Task: estimate the DFT (r2SCAN) result for a neutral Se vacancy (next to 2 Ac, 3 Na and 1 Y) in Na2AcYSe4 (P2/m) (32-atom cell, from the pure elements).
Answer: formation energy 4.84 eV

Q: What does TM give for a neutral Cu-on-Ni antisite defect (next to 3 Al, 3 Cu and 6 Ni) in Al4CuNi2 (No. 160) (28-atom cell)?
A: The electronic density of states near the Fermi level (within about 0.4 eV) is 0.439 states/eV per atom.

Task: estimate the PBEsol+U result for Te substituting for Zn in chalcopyrite ZnSnAs2 (I-42d) (1 in 8) (remark: doubtful).
Answer: total spin moment per cell 0.369 Bohr magnetons and highest spin magnetic moment among all atomic sites 0.068 Bohr magnetons

Task: estimate the PET-OMAD-S+D3(BJ) (machine-learned potential) result for a neutral Hf monovacancy in Hf2S10Sn3 (No. 164) (45-atom cell, from the pure elements).
Answer: formation energy 7.20 eV

Q: What does hybrid DFT (HSE06) give for Al4AuCuSc6 (No. 139)?
A: The electronic density of states near the Fermi level (within about 0.4 eV) is 0.425 states/eV per atom, the polycrystalline shear modulus in the Voigt-Reuss-Hill approximation is 49.60 GPa, the aggregate Young's modulus Y (VRH) is 125.0 GPa, the largest normal-mode wavenumber at the simulation cell's Brillouin-zone center is 336.1 cm-1, the Poisson's ratio νH in the Hill approximation is 0.261 and the polycrystalline longitudinal sound velocity is 5.747 km s⁻¹.

Task: estimate the hybrid DFT (HSE06) result for MgS2SeZn2 (No. 156).
Answer: computed largest spacing between adjacent energy levels near the Fermi level 2.905 eV and computed E_LUMO − E_HOMO 2.905 eV

Task: estimate the revPBE0 result for MoS7TeW3 (No. 156).
Answer: computed largest spacing between adjacent energy levels near the Fermi level 1.098 eV and computed E_LUMO − E_HOMO 1.098 eV

Task: estimate the HISS result for the (11-20) surface of TlCrOsO6 (P312) (7.6 Å film).
Answer: net magnetic moment μ 0.11 μB per atom